Simulation summary

According to DFT-r2SCAN, Hf3PtCu2Zn3 in P-62m has a ħω_p of 3.46 eV, a square root of the mean-square Fermi velocity of 3.40 ×10⁵ m/s, a product of resistivity and mean free path of 14.8 ×10⁻¹⁶ Ω m², a smallest intraband plasma frequency of 2.18 eV, a maximum plasma frequency of 5.14 eV and a ρλ product along the best axis of 6.76 ×10⁻¹⁶ Ω m².
According to r2SCAN+rVV10, Y3Bi2As in I4/mmm has a ħω_p of 1.82 eV, a square root of the mean-square Fermi velocity of 5.73 ×10⁵ m/s, a product of resistivity and mean free path of 87.9 ×10⁻¹⁶ Ω m², a smallest intraband plasma frequency of 1.77 eV, a maximum plasma frequency of 1.90 eV and a ρλ product along the best axis of 79.2 ×10⁻¹⁶ Ω m².